First-principles data

compound  space group  system  theory  result
Co2IrMo  Ama2  -  LDA  density of states within about 0.4 eV of the Fermi energy 0.988 states/eV per atom; spin polarisation near the Fermi level 0.57 %; maximum site-projected spin moment 0.345 Bohr magnetons
CuCo4Nb  F-43m  -  SCAN  density of states within about 0.4 eV of the Fermi energy 0.942 states/eV per atom; spin polarisation near the Fermi level -47.09 %; maximum site-projected spin moment 1.674 Bohr magnetons
In2Ni2Co2CdMg  P-4m2  superlattice with 1/1 periodicity  HSE06  density of states within about 0.4 eV of the Fermi energy 0.299 states/eV per atom; spin polarisation near the Fermi level -9.89 %; maximum site-projected spin moment 1.826 Bohr magnetons
LiLaCu2P2  P-3m1  -  PBEsol  density of states within about 0.4 eV of the Fermi energy 0.114 states/eV per atom
MgSnSe2  P4/mmm  1 + 1 superlattice  r2SCAN  density of states within about 0.4 eV of the Fermi energy 0.061 states/eV per atom
W2IrCo  P4/mmm  -  r2SCAN+rVV10  density of states within about 0.4 eV of the Fermi energy 0.531 states/eV per atom
SnZnHf4  P4/mmm  superlattice with 1/1 periodicity  r2SCAN  density of states within about 0.4 eV of the Fermi energy 0.565 states/eV per atom
CdPt2Ca2  Immm  -  r2SCAN+SOC  density of states within about 0.4 eV of the Fermi energy 0.383 states/eV per atom
GaCo3Sc2Zr2  P4mm  superlattice with 2/2 periodicity  PBEsol  density of states within about 0.4 eV of the Fermi energy 0.684 states/eV per atom; spin polarisation near the Fermi level 7.16 %; maximum site-projected spin moment 0.844 Bohr magnetons; E_MCA (positive: easy axis, negative: easy plane) -0.001 meV atom⁻¹; magnetocrystalline anisotropy energy density (positive for an easy axis) -0.014 MJ/m³; M_orb for the most magnetic atomic species 0.033 Bohr magnetons
PbNi2La  Pmma  -  PBEsol  density of states within about 0.4 eV of the Fermi energy 0.733 states/eV per atom
Pd2Mo  I4/mmm  -  optB88-vdW  density of states within about 0.4 eV of the Fermi energy 0.777 states/eV per atom
Rh2MoTa  P4/mmm  superlattice with 2/2 periodicity  PBEsol  density of states within about 0.4 eV of the Fermi energy 0.698 states/eV per atom
CoMn  Cmcm  -  revTPSS  density of states within about 0.4 eV of the Fermi energy 1.209 states/eV per atom
NiCrMo  Imma  -  r2SCAN-L  density of states within about 0.4 eV of the Fermi energy 1.182 states/eV per atom
Ga2Ti4GeC  P-3m1  superlattice with 1/1 periodicity  PBEsol  density of states within about 0.4 eV of the Fermi energy 0.667 states/eV per atom
Pd2YSiP  I4mm  -  MN15-L  density of states within about 0.4 eV of the Fermi energy 0.344 states/eV per atom